Calculated properties

At the HSE06 level, the (001) surface of CuGa3As2Se2 in P-4m2 (ending in half a plane of Cu over Se, from the bulk band edges) shows a VBM depth below vacuum of 5.24 eV.